* Cs2RbKCd4P4 [C2/m]: MS-PBEl electron effective mass m* 0.07 m₀
* NaAsS2 [C2/c]: r2SCAN meta-GGA electron effective mass m* 0.40 m₀
* MgAl2Se4 [R-3m], sheet, 1 layer: HSE03+SOC electron effective mass m* 0.18 m₀
* PbSrHfS4 [Cmmm]: r2SCAN+SOC (remark: doubtful) electron effective mass m* 0.27 m₀
* K2Cu2SiC3 [I4mm]: rVV10 electron effective mass m* 0.47 m₀
* Cu3VSe3S [R3m]: AM05 electron effective mass m* 1.53 m₀
* ScSbTe3 [Pnma]: WC electron effective mass m* 0.50 m₀
* MgZn2HgSTe3 [Amm2]: TASK electron effective mass m* 0.13 m₀
* InGaS2 [P63mc], isolated sheet, 3L: PBEsol+D3(BJ) electron effective mass m* 0.21 m₀
* CdHgZn6Te8 [Cm]: DFT (PBEsol) electron effective mass m* 0.06 m₀
* GaB4As3PSb [P1]: DFT (PBEsol) (remark: doubtful) electron effective mass m* 0.30 m₀
* NiCl2 [P63mc], isolated sheet, 1L nanosheet: MS2 (remark: doubtful) electron effective mass m* 1.45 m₀
* BaCaTi2O6 [P4mm]: DFT (PBEsol) (remark: doubtful) electron effective mass m* 0.59 m₀
* CsRbBr2F2 [Cmcm]: r2SCAN+D4 electron effective mass m* 1.41 m₀
* Ca4MoW2SeO16 [P2]: HLE17 (remark: doubtful) electron effective mass m* 6.84 m₀
* Mg2CdZn2S5 [I-4m2]: DFT (PBEsol) electron effective mass m* 0.20 m₀
* NaLiBe2P2 [P-3m1]: MS1 electron effective mass m* 0.43 m₀
* Cd4HgS3Se2 [R3m]: DFT (PBEsol) (remark: doubtful: the gap is so narrow that the bands may be inverted) electron effective mass m* 0.04 m₀
* NaCuAgPS4 [I-4]: HSE06 hybrid DFT electron effective mass m* 0.27 m₀
* Na2LiSc6Nb3N12 [Fmm2]: DFT (PBEsol) (remark: doubtful) electron effective mass m* 0.50 m₀
* ZrSSe [P2/m], isolated sheet, 2L: vdW-DF electron effective mass m* 0.41 m₀
* K2SbBr5 [C2]: HSE06 hybrid DFT electron effective mass m* 0.39 m₀
* Al4ZrSiO10 [Amm2]: mBJ (remark: doubtful) electron effective mass m* 5.14 m₀
* Cs3NaAu2As2 [Pm]: DFT (PBEsol) electron effective mass m* 0.49 m₀
* SrCaB4C4 [I422]: HLE17 electron effective mass m* 0.86 m₀
* AlVO4 [Cmcm]: revTPSS (remark: doubtful) electron effective mass m* 2.28 m₀
* W4S6TeSe [Pm]: vdW-DF3-opt2 electron effective mass m* 0.42 m₀
* Ba2LaFeO6 [Fm-3m]: HLE16 (remark: not the ground state; doubtful) electron effective mass m* 0.41 m₀
* Sr2CaAs2O8 [R-3m]: DFT (PBEsol) electron effective mass m* 0.41 m₀
* BaSrSO [I-4m2]: r2SCAN meta-GGA electron effective mass m* 0.48 m₀
* LiCuAg2Cl4 [I-42m]: DFT (PBEsol) electron effective mass m* 0.32 m₀
* Ba4As2Se [Fd-3m]: HLE17 electron effective mass m* 0.72 m₀